We ran GGA-PBEsol on the band of the bend of NH bonded to two Si (mixed with the wag of CH2 bonded to C and Si; one mode per cell) at the reacting site after the step N-H* + Si(nPr)(OMe)3 → N-Si(nPr)(OMe)2* + MeOH on β-Si₃N₄(0001) functionalized with NH₂ at 6.0/nm² and NH at 6.0/nm² (1.5 nm² surface cell) (remark: not checked against measurements; the product may have lower forms; rough, from few k-points) and found that its IR intensity per cell summed over both in-plane directions is 41 km/mol.

We ran GGA-PBEsol on the band of the O-H stretch of OH bonded to La and Si (one mode per cell) at the reacting site before the step La-O-H* + HfCl4 → La-O-HfCl3* + HCl (earlier: LaCp3 binds at O-H and loses Cp as CpH, then H2O replaces the grafted group's Cp with OH, releasing CpH (twice)) on Q³ α-cristobalite SiO₂(101) surface (4.9 SiOH nm⁻²) (1.6 nm² surface cell) (remark: not checked against measurements; other bonds also changed, which the equation doesn't show) and found that its IR intensity per cell from the dynamic dipole normal to the surface is 4.5 km/mol.

We ran GGA-PBEsol on the band of the N-H stretch of hydrogen-bonded NH2 bonded to Al (one mode per cell) at the reacting site before the step N-H* + N-Hf(NH2)3* → (N)2Hf(NH2)2* + NH3 (earlier: HfCl4 binds at N-H and loses Cl as HCl, then NH3 replaces the grafted group's Cl with NH2, releasing HCl (three times)) on AlN(101̄0) fully covered with Al–NH₂ and N–H groups (one adsorbate per top-layer Al or N) (0.9 nm² surface cell) (remark: not checked against measurements; another conformer than in r2SCAN+rVV10; rough, from few k-points) and found that its IR intensity per cell summed over both in-plane directions is 490 km/mol.

We ran GGA-PBEsol on the band of the O-H stretch of OH bonded to two Al (one mode per cell) at the reacting site after the step O-SiMe3* + AlMe3 → O-AlMe2* + SiMe4 (earlier: SiMe3(NMe2) binds at O-H and loses NMe2 as HNMe2) on hydroxyl-terminated α-Al₂O₃(0001) (15.3 μ-OH/nm²) (1.4 nm² surface cell) (remark: not checked against measurements; the product may have lower forms; rough, from few k-points) and found that its IR intensity per cell summed over both in-plane directions is 6.0 km/mol.

When the band of the rock of NH2 bonded to Mo and N (mixed with the twist of NH2 bonded to Mo and N; bend of NH bonded to two Mo and N; one mode per cell) at the reacting site after the step N2H4 → NHNH2* + H* (N2H4 dissociates at a bond to H) on (2×1)-O on Mo(110), 0.5 ML, threefold hollow adsorption (1.1 nm² surface cell) is calculated with GGA-PBEsol (remark: not checked against measurements; the product may have lower forms), the IR intensity per cell from the dynamic dipole normal to the surface is 0.0 km/mol.

When the band of the W-F stretch of F bonded to W (the 2nd highest in wavenumber of 3 such; one mode per cell) at the reacting site before the step O-WF5* + H2O → O-WF4(OH)* + HF (earlier: WF6 binds at O-H and loses F as HF) on amorphous InGaZnO₄ with a surface OH density of 6.9 nm⁻² (1.2 nm² surface cell) is calculated with rev-vdW-DF2 (remark: not checked against measurements; one small patch, and a learned potential made the glass), the IR intensity per cell from the dynamic dipole normal to the surface is 20 km/mol.

When the band of the bend of CH bonded to two C and two W (mixed with the bend of CH bonded to two C and W; the 5th highest in wavenumber of 5 such; one mode per cell) at the reacting site after the step RuCp2 → Ru(C5H5)* + C5H5* on pristine W(110) (1.1 nm² surface cell) is calculated with r2SCAN+rVV10 (remark: not checked against measurements; the product may have lower forms), the IR intensity per cell from the dynamic dipole normal to the surface is 0.0 km/mol.

We ran rev-vdW-DF2 on the band of the antisymmetric C-H stretch of CH3 bonded to Si (6 modes per cell) at the reacting site before the step SiMe3* → SiMe2* + Me* (earlier: SiMe3(NMe2) dissociates at its bond to NMe2) on bare Ir(111) (1.0 nm² cell) (remark: not checked against measurements) and found that its IR intensity per cell from the dynamic dipole normal to the surface is 20 km/mol.

When the band of the umbrella of CH3 bonded to Si (one mode per cell) at the reacting site after the step SiH3CH3(g) → SiH2CH3* + H* (at the two atoms of one dimer (bare Si and bare Si)) on bare silicon (001) surface with a 2×1 reconstruction (2.4 nm² surface cell) is calculated with r2SCAN+rVV10 (remark: not checked against measurements; the product may have lower forms), the IR intensity per cell from the dynamic dipole normal to the surface is 1.6 km/mol.

When the band of the symmetric Ru-Ti stretch of Ti bonded to two Cl and four Ru (mixed with the symmetric Ti-Cl stretch of Cl bonded to Ru and Ti; one mode per cell) at the reacting site before the step TiCl2* → TiCl* + Cl* (earlier: TiCl4 dissociates at its bond to Cl, then the fragment gives Cl to the face) on bare Ru(0001) (1.0 nm² cell) is calculated with GGA-PBEsol (remark: not checked against measurements), the IR intensity per cell from the dynamic dipole normal to the surface is 9.3 km/mol.

We ran r2SCAN+rVV10 on the band of the antisymmetric deformation of CH3 bonded to Si (mixed with the antisymmetric deformation of CH3 bonded to N; 3 modes per cell) at the reacting site after the step SiMe3(NMe2) → SiMe3* + NMe2* on bare MgO(100) (1.4 nm² cell) (remark: not checked against measurements; the product may have lower forms) and found that its IR intensity per cell from the dynamic dipole normal to the surface is 3.8 km/mol.

We ran GGA-PBEsol on the band of the antisymmetric Zr-O stretch of OH bonded to two Zr (2 modes per cell) at the reacting site after the step O-H* + MoO2Cl2 → O-MoO2Cl* + HCl on hydroxylated (001) face of monoclinic-phase ZrO₂ with bridge-bonded OH at an areal density of 7.5 nm⁻² (1.1 nm² surface cell) (remark: not checked against measurements; the product may have lower forms; less sure, as it couples to atoms that were held; rough, from few k-points) and found that its IR intensity per cell summed over both in-plane directions is 100 km/mol.

We ran GGA-PBEsol on the band of the Ti-F stretch of F bonded to Ti (one mode per cell) on fluorinated rutile TiO2(110), with 5.2 terminal F and 5.2 bridging F per nm² (1.1 nm² surface cell) (remark: not checked against measurements; one of several forms of this termination) and found that its IR intensity per cell from the dynamic dipole normal to the surface is 330 km/mol.

We ran r2SCAN+rVV10 on the band of the wag of BH2 bonded to two Ge (one mode per cell) at the reacting site after the step B2H6(g) → BH3* + BH3(g) (at two bonded surface atoms (bare Ge and bare Ge)) on otherwise H-covered Ge(110) (1.4 nm² cell) (remark: not checked against measurements; the product may have lower forms) and found that its IR intensity per cell from the dynamic dipole normal to the surface is 1.2 km/mol.

When the band of the Hf-Cl stretch of Cl bonded to Hf (2 modes per cell) at the reacting site after the step O-HfCl3* + H2O → O-HfCl2(OH)* + HCl (earlier: HfCl4 binds at O-H and loses Cl as HCl) on hydroxyl-terminated monoclinic HfO₂(1̄11) with 2.3 terminal and 2.3 bridged OH per nm² (1.3 nm² surface cell) is calculated with GGA-PBEsol (remark: not checked against measurements; the product may have lower forms; less sure, as it couples to atoms that were held; rough, from few k-points), the IR intensity per cell summed over both in-plane directions is 29 km/mol.

When the band of the symmetric C-H stretch of CH3 bonded to N (2 modes per cell) at the reacting site after the step SiMe3(NMe2) → SiMe3* + NMe2* on bare GaAs(110) surface with no adsorbates (1.4 nm² surface cell) is calculated with GGA-PBEsol (remark: not checked against measurements; the product may have lower forms; rough, from few k-points), the IR intensity per cell summed over both in-plane directions is 450 km/mol.